Simulation summary

r2SCAN gives the (110) surface of Rb2PdF3Cl [Amm2] (5.3 Å film) an ionization potential (IP) of 5.00 eV.
PBEsol predicts that a (110) slab of SrPdTe [I41md, #109] (14.1 Å thick film) has an ionization potential (IP) of 3.73 eV.